Simulation summary

DFT (r2SCAN) gives a single oxygen vacancy with an added NH unit near the amorphous Al2O3/amorphous InGaZnO4 heterointerface (a-Al2O3 side of interface 1, d = 0.6 Å) (remark: one site in one model; shallow levels aren't counted; the passivant doesn't stay bonded at the defect) a stable charge with the Fermi level at the VBM of amorphous InGaZnO4 of 2 e and a stable charge with the Fermi level at the CBM of amorphous InGaZnO4 of 0.00 e.